Calculated properties

optB88-vdW gives Ge3SnTi2O9 (P4/mmm) a CBM effective mass of 0.31 m0.
DFT-LDA predicts that zincblende AlP (F-43m) (+3.6% uniaxial strain along [110], other dimensions held) (remark: doubtful: the result may have an error that comes from the set-up or the analysis) has a CBM effective mass of 0.34 m0.
GGA-PBE gives NaLiS2 (P6_3/mmc) (+2.25% biaxial strain in the (0001) plane, other dimensions held) a CBM effective mass of 0.40 m0.
GLLB-SC predicts that CaGa2Se4 (I-4) has a CBM effective mass of 0.29 m0.
GGA-PBEsol gives Mg2SnGeO6 (R3) a CBM effective mass of 0.31 m0.
vdW-DF-cx gives MgZn5O6 (Cm) (+1.6% biaxial strain in the (001) plane) a CBM effective mass of 0.19 m0.
GGA-PBE predicts that Cd6Te5Se (P31m) (+2.4% biaxial strain in the (0001) plane) has a CBM effective mass of 0.05 m0.
GFN1-xTB (tight binding) predicts that TiO2 (Fd-3m) has a CBM effective mass of 1.75 m0. Experimentally, TiO2 (anatase, I41/amd) has an electron mass of 1 m_e (approximate).
optB88-vdW gives SbPO5 (C2/c) (+3.6% shear strain between [010] and [100]) a CBM effective mass of 0.65 m0.
GGA-PBEsol predicts that BiS2 (C2/m) has a CBM effective mass of 0.35 m0.
r²SCAN predicts that LiInSe2 (P3m1) has a CBM effective mass of 0.14 m0.
GGA-PBEsol gives MgZnSeTe (Pmm2) (+1% biaxial strain in the (001) plane) a CBM effective mass of 0.13 m0.
GGA-PBE predicts that Hf2TiSiO8 (I-4m2) (+2.4% shear strain between [110] and [001]) has a CBM effective mass of 1.71 m0.
GGA-PBE predicts that Y3TaO7 (Cmcm) (+2% biaxial strain in the (001) plane, other dimensions held) (remark: doubtful) has a CBM effective mass of 1.02 m0.
rev-vdW-DF2 predicts that MoWTe4 (C2/m) (+3.6% uniaxial strain along [010], other dimensions held) (remark: doubtful) has a CBM effective mass of 0.62 m0.
GGA-PBEsol gives a 2D form of SiS2 (on the lattice of GeS2) a CBM effective mass of 0.31 m0.
GGA-PBE predicts that AgPO3 (R3m) has a CBM effective mass of 0.48 m0.
GGA-PBEsol predicts that cubic perovskite SnHfO3 has a CBM effective mass of 0.24 m0.
GGA-PBE predicts that Sn3Si2GeSe12 (P2) (at 2.5 GPa) has a CBM effective mass of 0.68 m0.
GGA-PBEsol predicts that In3AlN4 (Pm) (+0.75% biaxial strain in the (100) plane) has a CBM effective mass of 0.07 m0.
r²SCAN gives GeSi5 (Imm2) (+2.4% shear strain between [100] and [001]) (remark: doubtful) a CBM effective mass of 0.28 m0.
mBJ predicts that Sr2HfTiO6 (Fm-3m) (+2.4% biaxial strain in the (001) plane) has a CBM effective mass of 1.05 m0.
DFT-LDA predicts that Al5P3As2 (I-4m2) (remark: doubtful) has a CBM effective mass of 0.35 m0.
GGA-PBEsol gives gamma-MgH2 (-2% biaxial strain in the (001) plane) a CBM effective mass of 0.52 m0.
DFT-LDA gives cubic NaTaO3 (Pm-3m) (remark: doubtful) a CBM effective mass of 0.40 m0.
DFT-LDA gives Ge8S2Se5Te (Pm) (+1% uniaxial strain along [100]) a CBM effective mass of 0.25 m0.
PBE+D3(BJ) predicts that W2SSe3 (P3m1) (-1% uniaxial strain along [1-100]) (remark: doubtful) has a CBM effective mass of 0.46 m0.
GGA-PBEsol predicts that Cd2Ta2O7 (Fd-3m) (+1.5% biaxial strain in the (110) plane) has a CBM effective mass of 0.30 m0.
r²SCAN predicts that SnGeN2 (Ima2) (+0.5% biaxial strain in the (001) plane) has a CBM effective mass of 0.26 m0.
r²SCAN predicts that Zr3SiO8 (Amm2) has a CBM effective mass of 1.36 m0.
GGA-PBEsol gives Ca2SrTi3O9 (Amm2) (-4.5% uniaxial strain along [100]) a CBM effective mass of 0.72 m0.
rev-vdW-DF2 gives WMo3Te8 (Pmm2) (+0.8% biaxial strain in the (010) plane) (remark: doubtful) a CBM effective mass of 0.52 m0.